Computed values

With r2SCAN+rVV10, we obtain for NiIr5 (space group P-6m2) a ΔE vs. competing phases of 45 meV/atom and a density of states at the Fermi level of 0.89 per eV per atom. Calculations on F4 Ge1 Sn1 (space group P21) with optB86b-vdW yield a ΔE vs. competing phases of 9 meV/atom. Calculations on RbGaSe2 (space group C2/c) with r²SCAN yield a ΔE vs. competing phases of 34 meV/atom. With r2SCAN+D4, we obtain for Br1 Cl1 Ga1 (space group C2/m) a ΔE vs. competing phases of 4 meV/atom. With r2SCAN+rVV10, we obtain for Na1 P3 Si2 (space group Cmc21) a ΔE vs. competing phases of 87 meV/atom. With r²SCAN, we obtain for Cu1 H3 Na1 (space group I4/mmm) a ΔE vs. competing phases of 53 meV/atom and a density of states at the Fermi level of 0.11 per eV per atom. Calculations on Ba1 C4 N4 Pt1 (space group P4/mmm) with r2SCAN+rVV10 yield a ΔE vs. competing phases of 156 meV/atom. With r²SCAN, we obtain for Hf1 Ni1 Rh5 V1 (space group P4/mmm) a ΔE vs. competing phases of -20 meV/atom and a density of states at the Fermi level of 0.63 per eV per atom. With r²SCAN, we obtain for LaTh2 (space group I4/mmm) a ΔE vs. competing phases of 40 meV/atom and a density of states at the Fermi level of 1.51 per eV per atom. With r²SCAN, we obtain for Ag2 Au1 Lu3 O6 (space group C2/m) a ΔE vs. competing phases of 18 meV/atom. Calculations on Ga2 Mg1 Te4 (space group P-42m) with r2SCAN+rVV10 yield a ΔE vs. competing phases of 20 meV/atom. Calculations on Mo1 Sn1 Ti1 (space group Cmcm) with r²SCAN yield a ΔE vs. competing phases of 88 meV/atom and a density of states at the Fermi level of 0.43 per eV per atom.